First-principles data

* CaZnIn₄ [No. 63], (110) surface, thickness t = 13.0 Å: GGA-PBEsol surface energy γ 0.63 J/m^2
* Pt3Pd7 [C2/m], (100) surface, 20.6 Å film: EAM (force field) surface energy γ 2.29 J/m^2
* TiNb [No. 123], (110) surface, thickness t = 12.1 Å: HSE12 (remark: doubtful: it includes the strain energy of another functional's geometry) surface energy γ 2.29 J/m^2
* Sn6S2SeTe3 [C2/m], (010) surface, 19.3 Å film: BEEF-vdW (remark: doubtful: it includes the strain energy of another functional's geometry) surface energy γ 0.26 J/m^2
* Fe₃Ge [No. 225], (110) surface, thickness t = 8.0 Å: r2SCAN+rVV10 (remark: doubtful: it includes the strain energy of another functional's geometry) surface energy γ 1.99 J/m^2
* MoIr₃Al₂ [No. 123], (110) surface, thickness t = 8.1 Å: r2SCAN meta-GGA surface energy γ 2.69 J/m^2
* Cd4HgSe2Te3 [R3m], (010) surface, 6.7 Å film: r2SCAN+D3(BJ) (remark: doubtful: it includes the strain energy of another functional's geometry) surface energy γ 0.38 J/m^2
* La₂PdNiCu [No. 11], (010) surface, thickness t = 8.3 Å: r2SCAN meta-GGA surface energy γ 1.12 J/m^2